Computed values

With r²SCAN, we obtain for Ti5Rh3 (P4/mmm) an average volume per atom of 15.1 Å³/atom.
Calculations on MoO4U (Cmmm) with r²SCAN+U shifted to the HSE06 gap yield a refractive index na at 589 nm of 2.53, a refractive index along the b axis at 589 nm of 2.46 and a refractive index at 589 nm for light polarized along c of 2.40.
With r²SCAN+U, we obtain for AsCCrNa2O7 (P2_1/m) an average QTAIM atomic volume of Na of 8.7 Å3, an average QTAIM atomic volume of Cr of 8.1 Å3, an average QTAIM atomic volume of C of 3.4 Å3, an average QTAIM atomic volume of As of 7.7 Å3 and an average QTAIM atomic volume of O of 16.3 Å3.
With r²SCAN, we obtain for BrH2N3Sr6 (P-3m1) an in-plane electron effective mass m*ab of 0.80 mₑ and an electron effective mass along c of 1.6 mₑ.